Simulation summary

Compound & Symmetry & Functional & Result \\
\hline
C3N & Cmmm, No. 65 & r2SCAN+rVV10 & color coordinate L* 46; color coordinate a* 1; CIE b* 1; C* 1 \\
HfNi2B4 & Immm, No. 71 & r2SCAN & bare intraband plasma frequency ħω_p 3.67 eV; smallest principal value of unscreened ħω_p 3.29 eV; ħω of the lowest plasmon 21.61 eV; percentage of solar radiation absorbed by an opaque slab 47 %; visible transmittance T_vis at a film thickness of 10 nm 28 %; width of the hyperbolic frequency range 0.00 eV \\
Cs2AgF4 & Cmce & r2SCAN & stiffness coefficient c11 63.1 GPa; stiffness coefficient c12 20.7 GPa; stiffness coefficient c13 20.7 GPa; stiffness coefficient c22 44.9 GPa; stiffness coefficient c23 21.9 GPa; stiffness coefficient c33 44.9 GPa \\
K4MnCl6 (potassium hexachloromanganate(II)) & Im-3m, No. 229 & r2SCAN+U+rVV10 & ⟨μ_spin(Mn)⟩ including induced moments 5 μ_B \\
Na2Mg3F8 & C2/m, No. 12 & r2SCAN & CBM effective mass 0.59 m₀ \\
orthorhombic perovskite PrRuO3 & - & r2SCAN & shortest Ru–O distance 2.02 Å; shortest Pr–O distance 2.38 Å \\
La3Mg3In8 & Immm, No. 71 & r2SCAN & shortest In–In bond length 2.87 Å; shortest Mg–In distance 2.92 Å; shortest La–In distance 3.42 Å \\
LaTiO2N (lanthanum titanium oxynitride) & I2_12_12_1, No. 24 & r2SCAN & ρ 6.29 g/cc \\